Simulation summary

free-standing TiO₂ in the rutile structure (P42/mnm, (110) slab, thickness = 8 cation layers) (without adsorbed species) was studied in PBEsol on r2SCAN+rVV10 geometries (remark: not checked against measurements; these methods wrongly put other TiO2 phases below rutile), where its relative energy E_rel (bulk P42/mnm rutile = 0) equals 84.3 meV per cation. A silicon interstitial in Ni₃Si in Pm3̄m (Si-Ni dumbbell on the Ni site, approximately along ⟨100⟩) was studied in r2SCAN + dilute-defect thermodynamics (remark: not checked against measurements; uses lower magnetic states in which it wasn't relaxed), where its effective defect formation energy E_f,eff from the local Arrhenius slope of concentration at 300 °C, stoichiometric compound equals 4.31 eV, its effective formation energy at 300 °C with 0.2 at.% excess Ni equals 5.05 eV and its effective formation energy at 300 °C with 0.2 at.% excess Si equals 3.56 eV.